Calculated properties

| Crystal | Symmetry | Theory | Result |
|---|---|---|---|
| La3Cu4Ga4 | Immm | r²SCAN | unscreened plasma energy of free electrons 3.73 eV; least unscreened plasma energy over polarisations 2.85 eV; lowest plasmon 12.85 eV; plasmonic quality −ε1/ε2 at 633 nm 0.40; sunlight absorbed by an opaque piece 40 %; daylight through a 10 nm film 39 % |
| LiIn(IO3)4 | P-1 | r2SCAN + spin-orbit coupling | valence spin splitting 0.00 meV; valence spin splitting coefficient α 0.00 eV Å; conduction spin splitting 0.00 meV; conduction spin splitting coefficient α 0.00 eV Å |
| RuOF2 | P21 | r²SCAN | volume 11.4 Å³/atom |
| MnAsS4 | C2/m | r2SCAN+rVV10 | magnetisation 0.23 T; spin polarisation at Fermi level -11 % |